First-principles data

Crystal  Space group  Case  Theory  Remark  Reorganisation energy λ for q = -1, starting at the q = -2 equilibrium geometry [eV]  S (q = -1, from the q = -2 geometry)  Effective phonon energy ħΩ in charge state -1, along the -1/-2 configuration coordinate [meV]  Reorganisation energy λ for q = -2, starting at the q = -1 equilibrium geometry [eV]  S (q = -2, from the q = -1 geometry)  Effective phonon energy ħΩ in charge state -2, along the -1/-2 configuration coordinate [meV]
4H-CSi  No. 186  vanadium substitutional on Si complexed with a Si vacancy defect, Si(h) and Si(k) sites, total magnetization 2 μ_B (q = -1) and 1 μ_B (q = -2)  HSE06  the spin is unsure; such values missed their lab check  0.37  8.1  38  0.39  7.9  43